formula	symmetry	method	remark	magnetic moment per atom [μ_B/atom]
Sr3AlWN5	P21/c	DFT (r2SCAN)	-	0.00
monoclinic Co1 Mn3 Sc2	C2/m	DFT (r2SCAN)	-	0.39
monoclinic Ni1 O5 Rh1 Sc1	P21/c	r²SCAN+U	-	0.00
monoclinic C2 Mn5 V1	P21/m	DFT (r2SCAN)	-	0.00
hexagonal Cu3 Fe1 Ga2 O9 Rh2	P-6m2	r²SCAN+U	the magnetic order is undecided	0.00
monoclinic Hf1 In1 N3 Zn1	Pm	DFT (r2SCAN)	-	0.00
monoclinic Al1 Fe1 Li2 Mn4 O8	Cc	r²SCAN+U	-	0.00
monoclinic Cr1 Ir2 Mo1 O10	Pc	DFT (r2SCAN)	the magnetic order is undecided	0.00
monoclinic Fe3 Ga5 O12	Pm	DFT (r2SCAN)	-	0.00
tetragonal Al1 Ge1 Mn2	I4/mmm	DFT (r2SCAN)	-	0.00
BaNb2Co2As4	Imma	DFT (r2SCAN)	-	0.00
hexagonal Cd2 Ti1	P6/mmm	optB86b-vdW	-	0.00
tetragonal Cr1 Fe1 Ni2	P4/mmm	DFT (r2SCAN)	-	0.00
monoclinic O5 V1 Zn3	P21	r²SCAN+U	the magnetic order is undecided	0.00
monoclinic As32 Ca1 Fe15	C2/m	DFT (r2SCAN)	the magnetic order is undecided	0.16
monoclinic Ag3 O3 Sc1	P21/m	DFT (r2SCAN)	-	0.00
orthorhombic Co2 Ga4 Mn1	Cmmm	DFT (r2SCAN)	-	0.00
monoclinic Fe3 Se5 Ta1	Pm	r²SCAN+rVV10	-	0.00
triclinic F8 Ta1 Y1	P-1	HSE06+D3	-	0.00
triclinic Cr1 F8 Ti1	P-1	r²SCAN+U+rVV10	the magnetic order is undecided	0.20
tetragonal Ca2 Cl2 Fe2 O5 Sr1	I4/mmm	DFT (r2SCAN)	-	0.00
tetragonal Fe1 Mo1 Sr1	P4/nmm	DFT (r2SCAN)	the magnetic order is undecided	0.95
orthorhombic Co2 Ge2 Pd1 Pt1	Amm2	DFT (PBEsol)	-	0.00
rhombohedral B2 Fe2 Ru1 Y1	R-3m	DFT (r2SCAN)	-	0.67
monoclinic Mo2 O5 Sr2	C2/m	DFT (r2SCAN)	-	0.00
hexagonal B1 Be1 Nb1	P-6m2	DFT (r2SCAN)	-	0.00
Na4WO5	P21/c	DFT (r2SCAN)	-	0.00
monoclinic Bi2 Pd2 Sn1	C2/m	r²SCAN+rVV10	-	0.00
B1 yttrium nitride	-	DFT (r2SCAN)	-	0.00
hexagonal C1 Mg1 N2 W2	P63/mmc	DFT (r2SCAN)	-	0.00
tetragonal As1 In1 N4 Zn2	I-42m	DFT (r2SCAN)	-	0.00
monoclinic Be1 F6 Mn1	Cc	r²SCAN+U	the magnetic order is undecided	0.38